First-principles data

trigonal CoIrAsO6 [P-31c], calculated at 600 K / r2SCAN+U / phonon frequency below which 50% of the heat is carried for a grain size of 100 nm: 83 cm^-1 / phonon frequency below which 90% of the heat is carried for a grain size of 100 nm: 254 cm^-1